Formula & Space group & Method & Result \\
\hline
BiPtZr$_{6}$ & Pm$\bar{3}$ & r²SCAN & Zr 4d projected DOS at the Fermi level (states/eV per Zr atom) 0.60; Pt 5d projected DOS at the Fermi level (states/eV per Pt atom) 0.11; Bi 6s projected DOS at the Fermi level (states/eV per Bi atom) 0.022; Bi 6p projected DOS at the Fermi level (states/eV per Bi atom) 0.12 \\
ordered CaPd$_{2}$Ga$_{1.5}$Al$_{0.5}$ & P$\bar{4}$m2 & r²SCAN & Ca 3d projected DOS at the Fermi level (states/eV per Ca atom) 0.43; Pd 4d projected DOS at the Fermi level (states/eV per Pd atom) 0.24; Ga 4s projected DOS at the Fermi level (states/eV per Ga atom) 0.069; Ga 4p projected DOS at the Fermi level (states/eV per Ga atom) 0.60; Al 3p projected DOS at the Fermi level (states/eV per Al atom) 0.62 \\
NbHf$_{2}$Se$_{6}$ & C2/m & r2SCAN+rVV10 & Hf 5d projected DOS at the Fermi level (states/eV per Hf atom) 0.31; Nb 4d projected DOS at the Fermi level (states/eV per Nb atom) 1.56; Se 4p projected DOS at the Fermi level (states/eV per Se atom) 0.13 \\
Al$_{5}$Rh$_{4}$Co & P4/mmm & r²SCAN & Co 3d projected DOS at the Fermi level (states/eV per Co atom) 0.42; Rh 4d projected DOS at the Fermi level (states/eV per Rh atom) 0.24; Al 3p projected DOS at the Fermi level (states/eV per Al atom) 0.11 \\
Y5Ni2In4 & Pbam & r²SCAN & Y 4d projected DOS at the Fermi level (states/eV per Y atom) 0.77; Ni 3d projected DOS at the Fermi level (states/eV per Ni atom) 0.28; In 5s projected DOS at the Fermi level (states/eV per In atom) 0.028; In 5p projected DOS at the Fermi level (states/eV per In atom) 0.36 \\
europium indium arsenide (EuIn$_2$As$_2$) & P6$_3$/mmc, hexagonal & r2SCAN+rVV10 & Eu 5d projected DOS at the Fermi level (states/eV per Eu atom) 0.018; Eu 4f projected DOS at the Fermi level (states/eV per Eu atom) 0.028; In 5s projected DOS at the Fermi level (states/eV per In atom) 0.010; In 5p projected DOS at the Fermi level (states/eV per In atom) 0.003; As 4s projected DOS at the Fermi level (states/eV per As atom) 0.003; As 4p projected DOS at the Fermi level (states/eV per As atom) 0.010 \\
AlCa$_{2}$Li & Fm$\bar{3}$m & r²SCAN & Ca 3d projected DOS at the Fermi level (states/eV per Ca atom) 0.48; Al 3p projected DOS at the Fermi level (states/eV per Al atom) 1.26 \\
Cu$_{3}$RhBa$_{2}$Sb$_{4}$ & P$\bar{4}$m2 & r²SCAN & Ba 5d projected DOS at the Fermi level (states/eV per Ba atom) 0.32; Rh 4d projected DOS at the Fermi level (states/eV per Rh atom) 0.83; Cu 3d projected DOS at the Fermi level (states/eV per Cu atom) 0.086; Sb 5s projected DOS at the Fermi level (states/eV per Sb atom) 0.034; Sb 5p projected DOS at the Fermi level (states/eV per Sb atom) 0.35 \\
AgCu$_{3}$ & C2/c & r²SCAN & Cu 3d projected DOS at the Fermi level (states/eV per Cu atom) 0.088; Ag 4d projected DOS at the Fermi level (states/eV per Ag atom) 0.048 \\
YbIr6Si4 & P-6m2 & r²SCAN & Yb 5d projected DOS at the Fermi level (states/eV per Yb atom) 0.25; Yb 4f projected DOS at the Fermi level (states/eV per Yb atom) 3.87; Ir 5d projected DOS at the Fermi level (states/eV per Ir atom) 0.40; Si 3p projected DOS at the Fermi level (states/eV per Si atom) 0.13 \\
AlSc$_{2}$Si$_{2}$ & C2/m & r²SCAN & Sc 3d projected DOS at the Fermi level (states/eV per Sc atom) 0.55; Al 3p projected DOS at the Fermi level (states/eV per Al atom) 0.15; Si 3p projected DOS at the Fermi level (states/eV per Si atom) 0.12 \\
Pt$_{3}$Ca$_{2}$Sb & R$\bar{3}$m & r²SCAN & Ca 3d projected DOS at the Fermi level (states/eV per Ca atom) 0.24; Pt 5d projected DOS at the Fermi level (states/eV per Pt atom) 0.21; Sb 5s projected DOS at the Fermi level (states/eV per Sb atom) 0.052; Sb 5p projected DOS at the Fermi level (states/eV per Sb atom) 0.26 \\